Task: estimate the r2SCAN result for hexagonal silver cadmium nitride AgCdN [P6₃/mmc, no. 194] (at the lattice parameters of AgZnN).
Answer: calculated bandgap energy 0.00 eV

Task: estimate the PBEsol result for orthorhombic Mn₂Fe₃Co₃ intermetallic [Pmm2, no. 25] (uniaxial [100] strain of +3.6%) (remark: doubtful).
Answer: calculated bandgap energy 0.00 eV

Q: What does PBE0 give for orthorhombic tungsten molybdenum selenide W₃MoSe₈ [Pmm2, no. 25] (external pressure of 6 GPa)?
A: The calculated bandgap energy is 1.64 eV.

Q: What does HSE06@PBE give for monoclinic indium gallium aluminum oxide In₂GaAlO₆ [Cm, no. 8] ((100)-plane biaxial strain: -2.4%)?
A: The calculated bandgap energy is 3.41 eV.

Q: What does GW (G0W0@PBE) give for rhombohedral scandium indium gallium oxide ScIn₂GaO₆ [R3, no. 146]?
A: The calculated bandgap energy is 4.05 eV.

Q: What does PBE0@PBE give for orthorhombic calcium magnesium fluoride CaMgF₄ [Pmn2₁, no. 31]?
A: The calculated bandgap energy is 9.33 eV.

When LaAlO3 (R-3c) is measured, the band gap is 5.6 eV (perovskite).
Task: estimate the HSE06@PBE result for rhombohedral perovskite LaAlO₃.
Answer: calculated bandgap energy 5.86 eV

In the lab, PdSe2 (Pbca) shows a band gap of 0.4 eV (thermal gap).
Q: What does PBE+D2 give for cubic palladium selenide PdSe₂ [Pa3̄, no. 205]?
A: The calculated bandgap energy is 0.00 eV.

Task: estimate the PBE result for trigonal BeZn₂S₂Se [P3m1, no. 156].
Answer: calculated bandgap energy 2.14 eV

Q: What does HSEsol give for monoclinic scandium gallium aluminum nitride Sc₃Ga₂AlN₆ [Cm, no. 8] (external pressure of 4 GPa)?
A: The calculated bandgap energy is 3.24 eV.

Task: estimate the PBEsol result for monoclinic In₂Al₃NP₄ [Cm, no. 8] ((010)-plane biaxial strain: -2%).
Answer: calculated bandgap energy 0.91 eV

Q: What does PBE0 give for rhombohedral Hf₃Ge₃N₈ [R3, no. 146]?
A: The calculated bandgap energy is 3.22 eV.

Experimentally, TiO2 (C2/m) has a band gap of 3.0 eV (TiO2 (B), n-type).
Q: What does revTPSS give for TiO2(B) [C2/m]?
A: The calculated bandgap energy is 2.83 eV.

Task: estimate the AM05 result for HfZrO4 [P-4m2] (+1.12% shear strain between [110] and [001]).
Answer: calculated bandgap energy 4.16 eV

Q: What does r2SCAN give for orthorhombic platinum nickel silicide PtNiSi₂ [Pmc2₁, no. 26] (external pressure of 10 GPa)?
A: The calculated bandgap energy is 0.00 eV.

Task: estimate the PBE+D3 result for Ge3Si3N8 [Pm].
Answer: calculated bandgap energy 3.48 eV